Computed values

r2SCAN meta-GGA predicts that Cr at the Mo(110)/Si-terminated 3C-SiC(111) coincidence interface (substituting on the most open Mo site, one solute atom per 0.84 nm², matched at 6:5 surface cells, rotated by 19.5°, SiC strained by 2.3% and 0.2%) (remark: not checked against measurements; an idealized interface, with no sites tried inside the SiC) has a ΔE_seg (bulk Mo substitutional reference, negative = exothermic segregation) of -0.26 eV.

optB86b-vdW on r2SCAN geometries gives Au(B) in tantalum diboride (P6/mmm) (remark: not checked against measurements) a defect formation energy of dissolved Au, chemical potentials fixed by bulk Au and bulk B of 4.18 eV.

r2SCAN meta-GGA predicts that a Ga atom (bonded to 4 O; 3.01 Å from the defect) at an O vacancy with one H 3.9 Å away (charge -1; as H on metal; the missing O was bonded to 2 Ga and 2 Zn; the metals nearest to the vacant site are Ga at 1.4 Å, Ga at 1.7 Å, Ga at 2.1 Å, Ga at 3.0 Å and Ga at 3.6 Å) in amorphous Ga-Zn oxide (Ga:Zn = 5:1) (remark: such values missed their lab check; a learned potential made the glass; metals trap two of the electrons) has a ⁷¹Ga quadrupole coupling constant (C_Q) of -11.7 MHz and an electric-field-gradient (EFG) asymmetry η of 0.62.

optB88-vdW//rev-vdW-DF2 gives the reaction SiH2I2* → SiH2I* + I* on Si-terminated CoSi2(111) precovered with 2.7 Me-amd per nm² (1.49 nm² cell, Me-amd: N,N'-dimethylacetamidinate) (remark: the same calculation in rev-vdW-DF2 missed its lab check on clean surfaces' barriers; the layer has a lower arrangement that the search missed; the barrier may be too low, as DFT didn't follow the whole path) a barrier height from the adsorbed reactant to the transition state of 0.28 eV and an E_TS − E(gas-phase reactant) of -0.60 eV.

RPBE on rescaled r2SCAN geometries gives a free-standing 0.5 nm thick (100) film of Al2Sc (Fd-3m) (5 atomic layers, both faces Al-terminated, 300 K, current along the less conductive in-plane <110> axis) (remark: not checked against measurements) a ballistic conductance per unit width of 2.83 G₀/nm, a Sharvin conductance per unit cross section G_Sh/A of 0.430 ×10¹⁵ S/m², a ratio of ballistic conductance per cross-sectional area to that of the bulk of 0.807 and a CRTA conductivity divided by the bulk value at identical τ of 0.931.

transition-state theory on rev-vdW-DF2//r2SCAN+rVV10 gives the reaction SiH4(g) → SiH3* + H* (dissociative adsorption; SiH3 goes to the In atom and H to the N atom) at two top atoms that face each other across a trough (bare In and bare N) on clean InN (10-10) (periodic surface cell, 1.61 nm²) (remark: r2SCAN+rVV10 missed its lab check on barriers; a lower path may exist) a log10 of the gas-surface reaction rate in s⁻¹ per free site at a reactant gas pressure of 1 Torr and 400 °C of 2.7, a log10 of the gas-surface reaction rate in s⁻¹ per free site at a reactant gas pressure of 1 Torr and 550 °C of 2.9, a log10 of the gas-surface reaction rate in s⁻¹ per free site at a reactant gas pressure of 1 Torr and 700 °C of 3.0, a log10 k_ads→TS (k in s⁻¹) at 400 °C of 9.7, a log10 k_ads→TS (k in s⁻¹) at 550 °C of 10.2 and a log10 k_ads→TS (k in s⁻¹) at 700 °C of 10.6.

RPBE//rev-vdW-DF2 predicts that Ru(C2H4)Cl3 adsorbed on Al/Ru-terminated RuAl(110) (remark: the same calculation in rev-vdW-DF2 missed its lab check) has a formation energy w.r.t. Ru(s) + CH4(g) + HCl(g) + H2(g) of 0.64 eV.

DD-PBE0 on HSE06 geometries gives Ga on Al's site next to interstitial N in wurtzite AlN (P63mc) (charge +2, spin 1/2, about C1 symmetry, nucleus: N with 4 Al at 1.83 to 1.90 Å, 3.7 Å from the atom with the most spin) an isotropic part of the nitrogen-14 hyperfine tensor of 4.57 MHz, a ¹⁴N anisotropic hyperfine constant b (A∥ = a + 2b) of 1.53 MHz, a C_Q(¹⁴N) of -0.35 MHz and a Voronoi spin population of the atom of 0.027 electrons.

PW6B95-D3(BJ)//ωB97X-D3(BJ) predicts that the gas-phase formation of RuH3(O)F and SiH3F from RuH2(O)F2 and SiH4 via ligand exchange (remark: not checked against measurements; a species has a lower, rearranged form) has a ΔH‡ (298 K, singlet path, vs. separated reactants) of 20.4 kJ mol⁻¹.

ωB97M-V//ωB97X-D3(BJ) gives the gas-phase formation of NbH2F3 and SiH3F from NbHF4 and SiH4 via ligand exchange a ratio of the Eckart tunneling-corrected to the uncorrected rate constant for the highest TS at 100 °C of 1.1, a ratio of the Eckart tunneling-corrected to the uncorrected rate constant for the highest TS at 200 °C of 1, a ratio of the Eckart tunneling-corrected to the uncorrected rate constant for the highest TS at 300 °C of 1 and a ratio of the Eckart tunneling-corrected to the uncorrected rate constant for the highest TS at 400 °C of 1.

ωB97X-D3(BJ) gives the complex of RhHCl2 with SiCl(CH3)3 formed when RhCl3 and SiH(CH3)3 exchange ligands in the gas phase (spin-zero state) a r(Si–Cl) for the bond made in the reaction of 2.15 Å and a Mayer bond order for the silicon–chlorine bond established in the course of the reaction of 0.81.

HISS gives Sn(La) in A-lanthanum sesquioxide (μ_tot(q = +1) = 0 μB, μ_tot(q = 0) = 1 μB, q = 0 in a metastable atomic configuration) (remark: one charge is never the lowest (negative U); from an extrapolated curve; such values missed their lab check) a lattice relaxation energy in charge state 0, starting from the relaxed structure of charge state +1 of 2.34 eV.

r2SCAN with HSE06 band edges gives Gd(Al) in InAl3As4 (P-43m) (ordered phase of the alloy, optimal growth conditions for incorporation, chemical potentials of -2.83 eV (Gd) and -0.47 eV (Al) relative to their elemental references) (remark: the guest's 4f shell is frozen; not checked against measurements) a ΔE_f(q = 0) with the Fermi energy at the VBM of 1.96 eV and a formation energy with the Fermi level at midgap of 1.96 eV.

optB88-vdW on rev-vdW-DF2 geometries gives an ordered monolayer of the sulfonic acid C10H5F17O3S (R-SO3H → RSO3* + ½ H2, R = 1H,1H,2H,2H-perfluorodecyl) on clean Ru(0001) (coverage 2.65 molecules nm⁻², 1 per surface cell) (remark: this kind of calculation missed its lab check; such changes were mostly too negative; noisy by about 0.05 eV) a work function shift ΔΦ on coating of -0.75 eV.

r2SCAN meta-GGA gives diffusion of the pair of substitutional Cl and a vacancy on Al sites along the coincidence interface of Al3Sc(111) with Ta-terminated WC-type TaN(0001) (1:4 lattice match, 0° rotation, strains of -1.6% and -1.6% in TaN) (remark: this method missed its lab check; an idealized interface) an energy barrier to migration along [10-1] of 1.57 eV, an energy barrier to migration along [-12-1] of 1.57 eV, a lowest activation energy for migration along the boundary minus that in the bulk of -0.03 eV and a migration barrier in the easiest direction minus the bulk's, plus the segregation energy of 0.00 eV.

r2SCAN meta-GGA predicts that an O atom (bonded to 3 Ga; 3.33 Å from the defect) at interstitial H (charge -1; as a hydroxyl; nearest metals Ga at 2.5 Å, Ga at 2.6 Å, Ga at 2.9 Å, Ga at 3.2 Å and Ga at 3.2 Å) in glassy Ga2O3 (remark: such values missed their lab check; a learned potential made the glass; it may ionize in a larger cell; metals trap two of the electrons) has a nuclear quadrupole coupling constant C_Q of ¹⁷O of 5.12 MHz and an electric-field-gradient (EFG) asymmetry η of 0.17.

PBEsol on r2SCAN geometries gives In(C) in tungsten hemicarbide (P-31m) (lowest of the nonequivalent sites, elemental-reference or zero-vacancy-energy bounds for the rich limits, equilibrium with other compounds disregarded) (remark: not checked against measurements) an In impurity formation energy in the W-rich limit, referenced to bulk In of 7.36 eV and an In impurity formation energy in the C-rich limit, referenced to bulk In of 7.57 eV.

r2SCAN meta-GGA predicts that lithium fluoride (Fm-3m) (sheared along [1-10] on (110), cell otherwise free to relax) has a Cauchy shear stress τ under 1.4% shear deformation of 0.66 GPa, a Cauchy shear stress τ under 3.5% shear deformation of 1.65 GPa, a Cauchy shear stress τ under 7% shear deformation of 3.27 GPa and a Cauchy shear stress τ under 10.5% shear deformation of 4.60 GPa.

RPBE predicts that one adsorbed V atom on an Ir(100) substrate (remark: the same calculation in r2SCAN+rVV10 missed its lab check on metal adatoms) has an E_b of the adatom relative to the free atom (negative = bound) of -5.779 eV.

r2SCAN meta-GGA predicts that Hf migration by the vacancy mechanism in Mo3Si (Pm-3n) (on Mo's site, paired with a vacancy of Mo) (remark: this method missed its lab check) has an E_a for diffusion at constant c_v of 3.18 eV.

r2SCAN+rVV10 predicts that the band of the antisymmetric B-H stretch of BH2 bonded to two Si (one mode per cell) at the reacting site after the step B2H6(g) → BH3* + BH3(g) (at the two atoms of one dimer (bare Si and bare Si)) on Si0.25Ge0.75(001)(2×1) with chemisorbed H on all spectator sites (supercell cross-section 2.5 nm²) (remark: not checked against measurements; the product may have lower forms) has a surface-normal component of the infrared intensity per cell of 0.0 km/mol.

r2SCAN+rVV10//rev-vdW-DF2 gives the reaction Cu(hfac)(cod)(g) + 1/2 SiH(CH3)3(g) → Cu(s) + 1/2 Si(CH3)3(OC(CF3)(CHC(CF3)(O)))(g) + 1/2 Hhfac(g) + cod(g) (Hhfac: hexafluoroacetylacetone (enol), cod: 1,5-cyclooctadiene, hfac: hexafluoroacetylacetonate) (remark: this method missed its lab check, putting depositions too far uphill) an electronic energy change of the reaction, ΔE of -0.25 eV, a Gibbs reaction energy at 200 °C, all gases at 1 bar each of -0.71 eV, a Gibbs reaction energy at 300 °C, all gases at 1 bar each of -0.80 eV and a Gibbs reaction energy at 400 °C, all gases at 1 bar each of -0.90 eV.

r2SCAN meta-GGA gives a single H substituting for one O in amorphous In–La oxide of composition In:La = 5:1 (mean value over the sites) (remark: a learned potential made the glass; not checked against measurements; leaves out levels buried in the valence band, so may be too shallow; some of its traps are shallow in r2SCAN, and may ionise in a larger cell) an occupied defect-state KS energy minus CBM energy, charge -1 of -0.40 eV.

HSE06-D3(BJ)//r2SCAN+rVV10 predicts that the etch reaction LaCl3(s) + C2H6(g) → LaCl2(C2H5)(g) + HCl(g) of bulk LaCl3 (P63/m) (remark: only r2SCAN+rVV10 has a lab check's verdict) has an overall reaction energy per atom removed of 6.22 eV.

LAK on r2SCAN geometries gives an O atom (bonded to 2 In and 1 Ga; 3.54 Å from the defect) at interstitial H (charge -1; as H on metal; nearest metals In at 1.9 Å, In at 2.0 Å, Ga at 3.2 Å, Ga at 3.2 Å and In at 3.5 Å) in amorphous In-Ga oxide (In:Ga = 1:2) (remark: such values missed their lab check; a learned potential made the glass; usually not the lowest form at this charge; includes a lasting rearrangement of the glass) a nuclear quadrupole coupling constant C_Q of ¹⁷O of 4.74 MHz.

DD-r2SCAN gives Hf on Si's site next to interstitial Cu in α-quartz SiO2 (P3221) (in its lowest form at each charge) (remark: not checked against measurements) an algebraically smallest eigenvalue of P_ij, the elastic dipole tensor, in the +1 charge state with E_F at the valence-band edge (positive if the crystal expands) of 1.8 eV, a middle eigenvalue of the elastic dipole tensor, charge state +1, E_F at the valence band maximum (positive for lattice expansion) of 4.6 eV and a largest principal value of the elastic dipole tensor in charge state +1 with the Fermi level at the VBM (positive for lattice expansion) of 12.7 eV.

r2SCAN with HSE06 band edges predicts that Re(B) in Al7BN8 (Cm) (chemically ordered alloy, elemental reservoirs (Δμ_i = 0 for all species)) (remark: not checked against measurements) has a formation energy with the Fermi level at midgap of 3.53 eV and a q minimizing the formation energy E_f(q) at E_F = E_g/2 above the VBM of 1 e.

DFT (PBEsol) gives Pca2₁ Hf0.5Zr0.5O2 with 3.12% Sr on cation sites, compensated by vacancies on 1.56% of O sites ((111) film, +3% biaxial strain, Zr16Hf15SrO63 SQS cell, homogeneous polarization switching via Pbcm with O crossing the cation planes) (remark: the same calculation in r2SCAN+rVV10 missed its lab check; real films switch at far lower fields) an ideal coercive field from the steepest point of the switching energy profile, forward of 18.0 MV/cm and an intrinsic switching field from the maximum slope of the energy path, backward of 16.2 MV/cm.

r2SCAN with half a core hole gives an O atom (neighbours Ga at 1.83 Å (which has 4 O), Ga at 1.89 Å (4 O), Ga at 2.14 Å (5 O); 1.45 Å from the defect) at an O vacancy (charge +2; the missing O was bonded to 1 In and 2 Ga; nearest metals Ga at 1.7 Å, Ga at 2.3 Å, In at 2.5 Å, Ga at 3.0 Å and Ga at 3.2 Å) in non-crystalline In-Ga oxide of metal composition In:Ga = 1:5 (spectral broadening 1 eV, measured ZnO peak used as the energy calibration standard) (remark: such values missed their lab check; a learned potential made the glass) an O K-edge onset energy (σ = 0.25 Mb) of 532.28 eV, an intensity-weighted mean energy of the O K-edge absorption (528–548 eV) of 539.01 eV, an O K-edge NEXAFS peak position (1st of 3) of 534.3 eV, an energy of the 2nd of 3 peaks in the O K-edge XANES of 539.8 eV and an energy position of peak 3 of 3 in the O K-edge absorption spectrum of 546.2 eV.

ωB97M-V/C-PCM//B3LYP-D4 predicts that the aqueous cleavage of the Si-N bond of Si(NH2)3-NH2 (a cluster model of silicon nitride) by HF (1 further explicit water, etchant at 1 mol/L, associative path) (remark: this method missed its lab check) has a complexation free energy at 25 °C (reactant complex minus separated reactants) of 7.0 kJ mol⁻¹, a Gibbs energy of activation Δ‡G for TS1 measured from the isolated reactants (formation of the Si-F bond, 25 °C) of 22.2 kJ mol⁻¹, a free-energy difference at 25 °C (first intermediate, an adduct, minus separated reactants) of -43.1 kJ mol⁻¹, a Gibbs free energy of the second intermediate (adduct) relative to the separated reactants at 25 °C of -42.9 kJ mol⁻¹, a Gibbs free energy of TS2 (Si–N bond cleavage) relative to the separated reactants at 25 °C of -29.9 kJ mol⁻¹ and a free energy of the product complex with respect to the isolated reactants at 25 °C of -91.6 kJ mol⁻¹.

r2SCAN meta-GGA predicts that Ag diffusion by exchange with a vacancy in trinickel silicide (Pm-3m) (replacing nickel, with a nickel-site vacancy as its partner) (remark: not checked against measurements) has a solute–vacancy binding energy (positive = attractive) of 0.37 eV.

r2SCAN on r2SCAN+rVV10 geometries predicts that a surface N atom (bonded to H and 3 Si; donating an H bond to O; 2.0 Å below the adsorbate-free surface's top heavy atom) beside intact adsorbed HfI4 on a-Si2N2O terminated by NH2 (1.7 nm⁻²), OH (3.4 nm⁻²) and NH (3.4 nm⁻²) (0.85 nm⁻² coverage) (remark: one small patch, and a learned potential made the glass; the surface is metastable, as it has a lower form; a bond of the surface opens) has a ground-state q_Bader(N) of -2.08 e and a Bader charge on N in the core-hole state, including the charge of the hole of -1.65 e.